Within GLLB-SC, monoclinic TiMoN2O2 (space group C2/m) (-0.5% biaxial strain in the (010) plane) (remark: doubtful) is found to have a hole conductivity effective mass (directional harmonic mean) of 2.115 m_e.
Within PBEsol, Mn3Fe3GaGe (space group P4mm) (+0.75% biaxial strain in the (001) plane) is found to have an electronic density of states near the Fermi level (within about 0.2 eV) of 0.733 states/eV per atom, a spin polarization near EF of 25.56 % and a largest local spin magnetic moment μ_spin of 2.139 Bohr magnetons.
Within LDA, rhombohedral Zr2Nb3C2N3 (space group R3m) (+1% biaxial strain in the (11-20) plane) is found to have a computed band gap of 0.0 eV.
monoclinic PtNiGeSi (space group Pm) was studied in PBEsol, where its lattice parameter a equals 5.421 angstrom, its cell parameter along the b axis equals 3.498 angstrom, its unit-cell edge length c equals 5.909 angstrom, its D_calc equals 10.51 g cm⁻³, its mean nearest-neighbor separation equals 2.354 angstrom and its conventional unit cell angle β equals 90.13 °.
Within r2SCAN, InS (space group I4/mcm) (at 2 GPa) is found to have a computed band gap of 0.2 eV. As measured, InS (orthorhombic, Pnnm) at ambient pressure has a band gap of 2.07 eV (4.2 K).
Within MACE-MPA-0+D3(BJ) (machine-learned potential), hexagonal ordered In0.5Ga0.5Se (space group P-6m2) is found to have a G_VRH of 17.75 GPa, a polycrystalline Young's modulus (Hill) of 44.73 GPa, an elastic constant C11 of 75.94 GPa, an elastic constant C12 of 28.36 GPa, an elastic constant C13 of 10.94 GPa and an elastic constant C33 of 44.00 GPa.
Within SevenNet-l3i5 (machine-learned potential), trigonal PbTaCSn (space group P3m1) is found to have an E_form of 0.5 eV/atom.
Within PBE, monoclinic ZrNbRu2Si2 (space group Pm) (+1% uniaxial strain along [100]) is found to have a lattice parameter a of 6.671 angstrom, a cell parameter along the b axis of 3.716 angstrom, a unit-cell edge length c of 11.25 angstrom, a D_calc of 7.906 g cm⁻³, a mean nearest-neighbor separation of 2.551 angstrom and a shortest Nb nearest-neighbour distance of 2.659 angstrom.
Within PBEsol, monoclinic ordered Ta0.5Nb0.5P (space group Pc) (-0.75% biaxial strain in the (001) plane) is found to have a lattice parameter a of 4.655 angstrom, a cell parameter along the b axis of 4.655 angstrom, a unit-cell edge length c of 6.141 angstrom, a D_calc of 9.056 g cm⁻³, a mean nearest-neighbor separation of 2.509 angstrom and a shortest Nb nearest-neighbour distance of 2.508 angstrom.
Within PET-MAD-S 1.6 (machine-learned potential), tetragonal Mg2HgSeTe2 (space group I-4m2) (+2.4% biaxial strain in the (001) plane) (remark: without LO-TO splitting) is found to have an ω_max(Γ) of 274 1/cm.
Within LDA, trigonal Ge2Al2S5 (space group P-3m1) (remark: doubtful) is found to have an electronic density of states near the Fermi level (within about 0.2 eV) of 0.054 states/eV per atom.
Within PBE+U, monoclinic Ca3Co2TiO8 (space group P21) is found to have a largest local spin magnetic moment μ_spin of 3.060 Bohr magnetons.
Within PET-OMAD-S (machine-learned potential), trigonal Sn2ZnSe3 (space group P-3m1) (remark: without LO-TO splitting) is found to have an ω_max(Γ) of 167 1/cm.
rhombohedral LiNbP2 (space group R-3m) was studied in PET-MAD-S 1.6 (machine-learned potential), where its elastic constant C44 equals 31.10 GPa, its Hill-averaged Poisson ratio equals 0.286, its longitudinal wave velocity of the polycrystalline aggregate equals 5.296 km/s, its polycrystalline transverse sound velocity equals 2.898 km/s and its Debye temperature derived from elastic moduli equals 373.9 K.
Ag2CuBi (space group P3m1) (at 2.5 GPa) was studied in r2SCAN, where its lattice parameter a equals 3.197 angstrom, its unit-cell edge length c equals 8.766 angstrom, its D_calc equals 10.45 g cm⁻³, its mean nearest-neighbor separation equals 2.722 angstrom and its mean bond length between the Bi site and its 12 nearest neighbours equals 3.110 angstrom.
trigonal ordered MoS1.5Se0.5 (space group P3m1) (-3% uniaxial strain along [0001]) was studied in GFN1-xTB (tight binding) (remark: doubtful: it relaxed to a cell whose proportions differ from the given one's by over 8%), where its conduction-band effective mass equals 0.80 m_e.